GeSi₃Sn₂ [Imm2, No. 44]
functional: MACE-MPA-0 (machine-learned potential)
min. optical phonon freq. at Γ (imag. as negative): 67.16 cm⁻¹

Be2Zn4S3Se3 [P1]
functional: PW91
calculated maximum gap around the Fermi energy: 2.238 eV
calculated energy separation between the highest filled and lowest empty states: 2.238 eV

Ge₂NiPt(010) surface [P2₁/m, No. 11], 5.4 Å film
functional: GGA-PBEsol
mean distance to the closest neighbouring atom: 2.357 Å
slab thickness d between the centres of the outermost atoms: 3.568 Å
minimum distance between any two atoms: 2.298 Å

AuCuSn2 [Imm2]
functional: PET-MAD-S 1.6 (machine-learned potential)
E_form: -0.05 eV atom⁻¹

A15 triniobium germanide, neutral niobium vacancy defect (Vac_Nb), 32-atom cell
functional: GGA-PBEsol
remark: doubtful
DOS near EF (about ±0.4 eV): 0.925 states/eV per atom

vacancy-ordered double perovskite cesium hexabromoplatinate(IV) [Fm3̄m, No. 225], (110) surface, 11.3 Å film
functional: GGA-PBEsol
ionization potential (IP): 6.30 eV

TiO2 [P3121], (10-11) surface, 7.8 Å film
functional: MACE-MPA-0 (machine-learned potential)
surface formation energy: 0.31 J m⁻²
experiment: TiO2 (rutile, P42/mnm): mean surface energy 2.2 J/m² (surface enthalpy)

N₂NbTa [P6̄m2, No. 187]
functional: GGA-PBEsol
bulk modulus: 353 GPa